Computed values

beta-Si₃N₄ (0001) with 6.0 OH and 6.0 NH groups per nm², reaction O-H* + hexyne → O-(hexyne·H)* (hexyne = 3-hexyne), 1.50 nm² periodic slab model
functional: optB88-vdW//r2SCAN+rVV10
remark: r2SCAN+rVV10 missed its lab check on barriers; the slab has a lower form
barrier height measured from the adsorbed state: 1.73 eV
transition-state level, with the zero of energy at the separated reactants: 0.98 eV

superlattice of alternating rutile TiO₂ and HfO₂ layers in the (101) orientation, 2 cation planes alternating with 1, zero external stress, symmetry P21/c, a, b, c directions of undistorted rutile
functional: DFT (LDA)
remark: not checked against measurements; the rutile cell can't hold a distortion that may lower it
lattice parameter a: 4.620 angstrom
lattice parameter b: 4.643 angstrom
length of lattice vector c: 3.015 angstrom
cell volume divided by the number of formula units: 32.34 Å3
largest absolute difference between a cell angle and 90°: 0.2 deg

Mo-terminated A15 Mo3Al(001) / 8.2 Cl atoms per nm² / AlMo2-terminated A15 Mo3Al(001) junction, from bottom to top, no twist between close-packed directions
functional: LAK + Landauer transport
remark: the same calculation in r2SCAN missed its lab check on sharp joins of pure metals; an idealized interface; a lower structure may exist
specific resistance (resistance × area): 3.46 fΩ m²
average reflection probability R: 66.8 %
G/A (Landauer): 0.1930 ×10¹⁵ S/m²

reaction Ru(dmbd)(CO)3* → Ru(CH3C(CH)C(CH2)CH3)(CO)3* + H* on Ru(0001) precovered with 3.8 NH per nm², 1.59 nm² cell, dmbd: 2,3-dimethylbutadiene
functional: harmonic transition-state theory on optB88-vdW//rev-vdW-DF2
remark: the same calculation in rev-vdW-DF2 missed its lab check on clean surfaces' barriers; DFT didn't follow the whole path; may be too fast, as any rise to the separated fragments isn't counted
base-10 logarithm of the forward reaction rate constant in s⁻¹ at 200 °C: 8.4
base-10 logarithm of the forward reaction rate constant in s⁻¹ at 300 °C: 9.3
base-10 logarithm of the forward reaction rate constant in s⁻¹ at 400 °C: 10.0
log10(reaction probability per collision from the gas) at 300 °C, site blocking by the layer ignored: 0.0

InGaZnO4 in P2/m, Al on Zn's site next to interstitial O, Ga and Zn ordered in rows, charge +1, on the O site with 2 Ga at 1.89 to 1.90 Å and 2 Zn at 1.99 to 2.34 Å, atom: Ga with 4 O at 1.83 to 1.87 Å, 1.9 Å from the defect
functional: HSE06 ΔSCF on r2SCAN geometries
remark: such values missed their lab check, which had only other elements
Ga 2p binding energy shift with respect to the pristine bulk: 0.67 eV

wurtzite ZnO, (0001) film at +1% biaxial strain
functional: DFT (LDA)
remark: not checked against measurements
lattice parameter a: 3.219 angstrom
unit-cell dimension along the c axis: 5.099 angstrom

antiperovskite Y₃SnC, r2SCAN-relaxed structure
functional: r2SCAN + SOC + Boltzmann transport with a constant mean free path
remark: the same calculation in r2SCAN missed its lab check
1/(e·abs(mean R_H)) at 295 K: 0.895 ×10²² cm⁻³
μ_Hall/ℓ (T = 295 K, MFP ℓ in nm): 3.09 cm² V⁻¹ s⁻¹

OH-terminated amorphous SiO₂ (4.1 OH nm⁻²), surface O atom (bonded to Si, and to B of the adsorbate; 2.3 Å below the adsorbate-free surface's top heavy atom) beside reacted BF3 (split into BF2 (on O) and F (on Si)), surface coverage 0.69 nm⁻²
functional: HSE06 ΔSCF on r2SCAN+rVV10 geometries
remark: its lab check passed, but had no case like this; one small patch, and a learned potential made the glass; the surface is metastable, as it has a lower form; other products may be lower
O 1s XPS binding energy referred to the vacuum level of the surface before adsorption and calibrated to a single measured peak: 538.72 eV
O 1s CLS relative to the substrate component: 0.55 eV

sapphire (Al₂O₃), Niᵢ
functional: DD-RSH-CAM
remark: a lower state may be missing; less sure for a partly filled d or f shell; a charge may not be stable; the carriers may be the host's own; the host's gap may be too wide; this method missed its lab check
E(4+/3+) - E_VBM: 0.21 eV
E_CBM - E(4+/3+): 9.77 eV

the reaction Me-amd* + HI* → HMe-amd* + I* on Ni(111), HMe-amd: N,N'-dimethylacetamidine, Me-amd: N,N'-dimethylacetamidinate
functional: RPBE//rev-vdW-DF2
activation barrier from reactants adsorbed at infinite separation: 0.14 eV

monoclinic (P21/c) HfO2 with Y on 12.5% of the cation sites and compensating vacancies on 3.12% of the O sites, with the dopants clustered on neighbouring sites, Hf₂₈Y₄O₆₂ supercell, cell shape and volume relaxed to zero stress
functional: DFT-HSE06
⟨ε^S⟩, static relative permittivity: 16.6
minimum principal static dielectric constant (clamped, constant strain): 14.5
median principal value of the static relative permittivity tensor, constant strain: 16.8
ε_max^S (static, largest principal value): 18.6

gaseous Bi(NH2)3⁻, doublet, anion of: triamidobismuth
functional: ωB97X-D3(BJ)
remark: the ion is at best metastable
Bi partial atomic charge (Hirshfeld): 0.10 e
least positive Hirshfeld partial charge on an amido (NH2) ligand: -0.41 e
highest Hirshfeld charge on an NH2 ligand: -0.28 e
Hirshfeld spin on Bi: 0.68
algebraically smallest sum of Hirshfeld atomic spin populations over one amido ligand: 0.06
highest net Hirshfeld spin carried by any one amido (NH2) ligand: 0.13

binding of Cl⁻ to [BiCl(H₂O)₇]²⁺ in aqueous solution to form [BiCl₂(H₂O)₆]⁺ and H₂O
functional: PBE0-D3(BJ)/SMD//B3LYP-D4 with 12 explicit outer waters
remark: the same calculation in ωB97M-V/SMD missed its lab check; the method's mean absolute error on like measurements is 2.2 log units
decadic logarithm of the complexation constant at 25 °C: -0.4

otherwise H-terminated 4H-SiC(0001), reaction PH2* → PH* + H* (decomposition of an adsorbed fragment; the group's H moves to a surface Si atom that is two bonds from its site) at two neighbouring top atoms (Si-PH2 and bare Si), 0.98 nm² simulation cell
functional: HSE06-D3(BJ)//r2SCAN+rVV10
remark: not checked against measurements
reaction energy (ΔE_rxn): -0.35 eV

an O vacancy with added 2 H near the interface of amorphous SiO2 on amorphous InGaZnO4 (model 2), 1.3 Å into the amorphous InGaZnO4 from interface 2
functional: DFT-r2SCAN
remark: one site in one model; a lower structure may be missing; the passivant doesn't stay bonded at the defect; an unsure charge correction; not checked against measurements
energy change on passivation, atoms exchanged with H₂ molecules, Fermi level at midgap of amorphous InGaZnO₄ (negative if exothermic): -2.42 eV

AlHCl/W(110) adsorption system
functional: rev-vdW-DF2
shortest Al–W bond length between adsorbate and surface: 2.60 angstrom
shortest H–W bond length between adsorbate and surface: 1.82 angstrom
aluminum–chlorine bond length in the adsorbate: 2.11 angstrom
aluminum–hydrogen bond length in the adsorbate: 1.80 angstrom

the reaction Mo(NH3)(CO)3* → Mo(NH2)(CO)3* + H* on Mo/N-terminated β-Mo2N(001)
functional: harmonic transition-state theory on RPBE//rev-vdW-DF2
base-10 logarithm of the forward reaction rate constant in s⁻¹ at 200 °C: 0.8
base-10 logarithm of the forward reaction rate constant in s⁻¹ at 300 °C: 3.0
base-10 logarithm of the forward reaction rate constant in s⁻¹ at 400 °C: 4.5
lg(k_rev/s⁻¹) at 300 °C, site-normalised, unit coverages: -0.7

gaseous GeMe(NH2)2, name: diamido(methyl)germanium
functional: r2SCAN-D4//ωB97X-D3(BJ)
remark: not checked against measurements
vertical ionization potential: 6.96 eV
adiabatic ionization potential: 6.00 eV
electron affinity (vertical): 0.46 eV
adiabatic EA: 1.24 eV
vertical detachment energy (VDE) of the anion: 2.13 eV

polar orthorhombic (Pca21) ZrO2 with Sc on 12.5% of the cation sites and Nb on 12.5% of the cation sites, stress-free, one quasi-random Zr24Sc4Nb4O64 cell, uniform polarization reversal through the tetragonal structure
functional: DFT-r2SCAN
remark: the same calculation in r2SCAN+rVV10 missed its lab check; real films switch at far lower fields
theoretical intrinsic coercivity from the steepest slope of the polarization-reversal path, forward: 8.0 MV/cm
ideal coercive field from the steepest point of the switching energy profile, backward: 9.5 MV/cm

bimolecular oxidative-addition reaction between IrH(CO)₃(g) and NH₃(g) producing IrH₂(NH₂)(CO)₃(g)
functional: PW6B95-D3(BJ)//ωB97X-D3(BJ)
remark: the same calculation in ωB97M-V missed its lab check on transition metals' reaction enthalpies
enthalpy of reaction at 298 K: 36.9 kJ mol⁻¹

wurtzite AlN doped with 25% La on the cation sites, stress-free, Al₃₆La₁₂N₄₈ SQS supercell, one configuration
functional: DFT-r2SCAN
static dielectric constant perpendicular to c at fixed strain: 13.36
ε_zz (static, z ∥ c) at constant strain: 15.38

GaP in F4̄3m, cubic, coherent (111) twin boundary, rotation twin, 3% compression along the plane normal, enthalpy at that constant normal stress, repeat distance 34 Å
functional: TASK on r2SCAN geometries
remark: not checked against measurements
theoretical bandgap of the fault-free crystal: 2.081 eV

amorphous In-Ga-Zn-O (In:Ga:Zn = 2:3:1), H atom (neighbours Ga at 1.61 Å (which has 4 O), In at 2.19 Å (5 O); nearest O at 2.49 and 2.59 Å) at an O vacancy holding one H (charge +1; as H on metal; the missing O was bonded to 1 In and 2 Ga; nearest metals Ga at 1.8 Å, In at 2.2 Å, Ga at 2.9 Å, Ga at 3.4 Å and Ga at 3.6 Å)
functional: LAK on r2SCAN geometries
remark: such values missed their lab check, which had only other elements; a learned potential made the glass; includes a lasting rearrangement of the glass
²H QCC (C_Q): 0.064 MHz
electric-field-gradient (EFG) asymmetry η: 0.31

reaction MoH2Cp2(g) + Si2H6(g) → MoSi2(s) + CpH(g) + 5/2 C2H2(g) + 7/2 H2(g)
functional: optB88-vdW//rev-vdW-DF2
remark: this method missed its lab check, putting depositions too far uphill
ΔE_elec of reaction: 3.76 eV
ΔG_rxn (200 °C, each gas at 1 bar): 0.20 eV
ΔG_rxn (300 °C, each gas at 1 bar): -0.48 eV
ΔG_rxn (400 °C, each gas at 1 bar): -1.16 eV